DFT results

O3-NaVS2; PBE (remark: not the ground state); mean density of states in a window of roughly ±0.2 eV centred on EF 1.037 states/eV per atom; mean Fermi velocity ⟨vF⟩ 0.808 10⁵ m/s; degree of spin polarisation around EF 99.86 %; maximum site-projected spin moment 1.787 μ_B
SrZrIn3Sn3 (P4mm); PBE; mean density of states in a window of roughly ±0.2 eV centred on EF 0.560 states/eV per atom
manganese aluminium boride MAB phase; MS2; net magnetization 0.0 μB per atom
PbCdSSe (R3m, No. 160), at 4 GPa; vdW-DF-C09; lowest optical phonon frequency at Γ (imaginary shown as negative) 81.02 1/cm
Na6ZnGa2 (C2/m, No. 12); RPBE; mean density of states in a window of roughly ±0.2 eV centred on EF 0.385 states/eV per atom
dinickel germanide (Pnma, No. 62); PBEsol+SOC; mean density of states in a window of roughly ±0.4 eV centred on EF 0.491 states/eV per atom
Ti3Al (P63/mmc), -2.25% biaxial strain in the (0001) plane; PBEsol; lowest optical phonon frequency at Γ (imaginary shown as negative) 143.4 1/cm
Hf2VN3 (P2/m, No. 10), +2.4% biaxial strain in the (001) plane; MACE-MPA-0 (machine-learned potential); average volume per atom 11 Å³/atom
rubidium cadmium tribromide (P63/mmc, No. 194); PBEsol; electron effective mass 0.30 mₑ
carborundum (Pmma, No. 51); PBE; ρ 3.102 g/cm³; average nearest-neighbor distance 1.765 Å; unit cell dimension a 2.624 Å; unit-cell parameter b 3.419 Å; c lattice constant 4.785 Å; average of the 4 shortest interatomic distances from the C site 1.765 Å; vs experiment: SiC (6H, P63mc): density = 3.217 g/cm³ (X-ray)
Co (Fm-3m), -1.5% uniaxial strain along [110], other dimensions held; PBEsol; average nearest-neighbor distance 2.411 Å; minimum distance from Co to its nearest neighbors 2.411 Å; largest Co–ligand distance in the first coordination shell 2.448 Å
Tl3AsSe2S (Cm); r2SCAN (remark: doubtful); ε∞ (isotropic average) 9.133; n_avg (long-wavelength limit, mean over directions) 3.022